DFT results

Q: What does ωB97M-V//ωB97X-D3(BJ) give for the gas-phase dissociation HNO3⁻ (much stretched) → NO2 + OH⁻ (parent molecule: nitric acid) (remark: not checked against measurements)?
A: The reaction energy for dissociation at 0 K is 1.19 eV.

Task: estimate the B3LYP-D4/C-PCM with no outer waters result for aqueous-phase [Sb(C<sub>6</sub>H<sub>6</sub>O<sub>7</sub>)(OH)] (distorted seesaw, singlet, ligand bound by 1 alcohol O and 2 carboxyl O, protonated at carboxyl O ×2; ligand, in any protonation state: citrate).
Answer: bond length from Sb to the ligand's alcohol O 2.018 Å, shortest Sb–O(carboxyl) bond length 2.094 Å, maximum Sb–O(carboxyl) bond distance 2.892 Å and Sb–OH distance 1.998 Å

Task: estimate the HSE06 on r2SCAN geometries result for a Ga atom (bonded to 4 O at 1.83 to 1.89 Å) (the lower in coupling of 2 such) in amorphous multicomponent oxide with In, Ga and Zn cations in a mole ratio of 1:2:1 (quenched, defect-free, sample ID 4) (remark: such values missed their lab check; a learned potential made the glass).
Answer: ⁷¹Ga C_Q -16.7 MHz

Task: estimate the ωB97X-D3(BJ) result for gaseous Ti(NMe2) (name: (dimethylamido)titanium) (remark: a ground state's spin is unsure).
Answer: Ti–N distance 1.924 Å

Q: What does optB88-vdW//rev-vdW-DF2 give for the elementary step Al(CH<sub>3</sub>)<sub>3</sub>Br* + * → Al(CH<sub>3</sub>)<sub>3</sub>* + Br* on Al<sub>3</sub>Ti(110) with Al termination (remark: the same calculation in rev-vdW-DF2 missed its lab check; only an estimate, as no saddle converged)?
A: The E<sub>TS</sub> − E<sub>IS</sub>, with the adsorbed reactant as initial state is 0.22 eV.

Task: estimate the optB88-vdW//rev-vdW-DF2 result for the elementary step CH<sub>3</sub>C(CH<sub>2</sub>)(CH<sub>3</sub>)NH<sub>2</sub>* + * → CH<sub>3</sub>C(CH)(CH<sub>3</sub>)NH<sub>2</sub>* + H* on Cu(111) (remark: the same calculation in rev-vdW-DF2 missed its lab check).
Answer: E<sub>TS</sub> − E<sub>IS</sub>, with the adsorbed reactant as initial state 1.25 eV

Q: What does r2SCAN-D4//ωB97X-D3(BJ) give for gaseous TiHCl (name: chlorohydridotitanium) (remark: the singlet is spin-contaminated, so the true gap is probably about twice this)?
A: The electronic energy difference (singlet minus triplet) is 0.44 eV.

Task: estimate the ωB97M-V/SMD//B3LYP-D4 result for the aqueous cleavage of the Si-O bond of Si(CH3)(OH)2-OSiH3 (a cluster model of a low-k organosilicate) by H2SO4 (3 further explicit waters, etchant at 1 mol/L, its parts already together, associative path) (remark: this method missed its lab check).
Answer: effective activation Gibbs energy at 25 °C (maximum rise above the lowest preceding minimum, reactants included) 81.3 kJ/mol and base-10 logarithm of the per-bond Eyring rate in s⁻¹ at 25 °C and a pre-associated etchant concentration of 1 mol L⁻¹ -1.5

Task: estimate the r2SCAN + SOC result for tetragonal W<sub>2</sub>B (space group I4/mcm) (r²SCAN geometry) (remark: the lattice has imaginary phonons at 295 K in one or more functionals).
Answer: ballistic conductance per unit area across the (001) plane 0.805 ×10¹⁵ S/m², ballistic conductance per unit area across the (100) plane 0.703 ×10¹⁵ S/m², ballistic conductance per unit area across the (110) plane 0.729 ×10¹⁵ S/m², ballistic conductance per unit area across the (101) plane 0.770 ×10¹⁵ S/m² and ballistic conductance per unit area across the (111) plane 0.759 ×10¹⁵ S/m²

Task: estimate the HSE06 result for In on Ti's site in rutile TiO2 (space group P42/mnm) (remark: a lower state may be missing; a charge may not be stable; a further charge may be stable; not checked against measurements).
Answer: highest stable charge state 1 e

Q: What does PBEsol give for the 8-formula-unit perovskite CaTiO<sub>3</sub> cell containing 2 Ta in place of Ti and 1 vacant Ca site (most stable configuration found, fully relaxed, P1 symmetry, pseudocubic a ≤ b ≤ c) (remark: the same calculation in r2SCAN+rVV10 missed its lab check; the cell is polar, so this may be a frozen ferroelectric's response)?
A: The soft-mode frequency along the a axis is 75 cm⁻¹, the soft phonon frequency for polarization along b is 97 cm⁻¹, the soft-mode frequency ω<sub>s</sub> in the c direction is 240 cm⁻¹, the soft-mode dielectric strength normalised to the sum over all polar phonons (E ∥ a) is 0.25, the Δε<sub>soft</sub>/ε<sub>ion</sub> along b is 0.13 and the proportion of the ionic dielectric response along c arising from the soft phonon is 0.08.

Task: estimate the r²SCAN result for a Fe substitutional on Al (Fe<sub>Al</sub>) in zinc blende AlAs (space group F-43m).
Answer: number of unpaired spins in charge state 0 5, number of unpaired spins in charge state -1 4, m<sub>loc</sub>(Fe), q = 0, PAW-sphere projection 3.63 μ_B and m<sub>loc</sub>(Fe), q = -1, PAW-sphere projection 3.31 μ_B